First-principles data

1. Sc₃Pt₂Au (P4/mmm, #123), neutral platinum antisite on the gold site (PtAu), 24-atom cell, from the pure elements: TM (remark: doubtful: it includes the strain energy of another functional's geometry) formation energy E_f -0.65 eV
2. Ga2SbBi (P-4m2), neutral Ga-on-Sb antisite, 32-atom cell, from the pure elements: PET-OMat-S+D3(BJ) (machine-learned potential) formation energy E_f 0.73 eV
3. Y4Ge7 (P21), neutral Ge vacancy (site 3 of 4), 44-atom cell, Y-rich: DFT-HSE06 (remark: doubtful: it includes the strain energy of another functional's geometry) formation energy E_f -1.12 eV
4. In₄Ga₃P₂As₅ (R3m, #160), neutral missing arsenic atom (VAs) (site 1 of 5), 42-atom cell, from the pure elements: DFT-r2SCAN formation energy E_f 2.59 eV
5. CdSnSe₂ (P1̄, #2), neutral hydrogen interstitial (Hᵢ), 24-atom cell, from the pure elements: PBEsol+D3(BJ) (remark: doubtful: it includes the strain energy of another functional's geometry) formation energy E_f 1.04 eV
6. BaZnGa₂Al (I4̄m2, #119), neutral missing barium atom (VBa), 25-atom cell, from the pure elements: r2SCAN+D3(BJ)+SOC (remark: doubtful: it includes the strain energy of another functional's geometry) formation energy E_f 3.77 eV
7. K2B2Se7 (P-1), neutral Se-on-B antisite, 44-atom cell, from the pure elements: DFT-r2SCAN formation energy E_f 2.47 eV
8. YHfNi (P4/nmm, #129), neutral missing yttrium atom (VY), 24-atom cell, from the pure elements: DFT-PBEsol formation energy E_f 3.06 eV
9. Ag₂Cu₅Al₅ (P3m1, #156), neutral missing silver atom (VAg) (next to 9 Ag and 3 Al), 48-atom cell, from the pure elements: DFT-HSE06 (remark: doubtful: it includes the strain energy of another functional's geometry) formation energy E_f 0.14 eV
10. MgPd₃O₆ (Cmmm, #65), neutral missing magnesium atom (VMg), 40-atom cell, from the pure elements: DFT-PBEsol (remark: doubtful) formation energy E_f 7.64 eV
11. Ga₄NP₂As (P3m1, #156), neutral gallium antisite on the arsenic site (GaAs), 32-atom cell, from the pure elements: DFT-r2SCAN formation energy E_f 1.54 eV
12. NbW₂MoCo₈ (P4̄m2, #115), neutral missing cobalt atom (VCo) (site 1 of 2), 24-atom cell, from the pure elements: PET-OMat-S (machine-learned potential) formation energy E_f 1.36 eV
13. MoVS₃Te (P6̄m2, #187), neutral sulfur antisite on the tellurium site (S_Te), 36-atom cell, from the pure elements: DFT-r2SCAN (remark: doubtful: it includes the strain energy of another functional's geometry) formation energy E_f -1.65 eV
14. ordered TaWS₁.₅Se₂.₅ (P3m1, #156), neutral missing sulfur atom (VS) (site 2 of 3), 36-atom cell, from the pure elements: optB88-vdW (remark: doubtful: it includes the strain energy of another functional's geometry) formation energy E_f 3.90 eV
15. IrIn₅ (I4/mcm, #140), neutral missing iridium atom (VIr), 24-atom cell, Ir-rich: DFT (LDA) (remark: doubtful: it includes the strain energy of another functional's geometry) formation energy E_f 1.03 eV
16. Sc₁₂TiIn₃ (P4/mmm, #123), neutral scandium antisite on the indium site (ScIn) (site 2 of 2), 32-atom cell, from the pure elements: DFT-PBEsol formation energy E_f 1.74 eV